Q: What does r2SCAN give for one Cl atom captured by the Ti monovacancy in titanium disilicide in Cmcm (Cl adjacent to 8 Si)?
A: The smallest ħω of the three localized Cl modes in a rigid host lattice is 21 meV, the Cl LVM energy (middle of 3 modes, fixed host) is 22 meV and the highest Cl vibrational frequency ħω in the rigid-lattice approximation is 30 meV.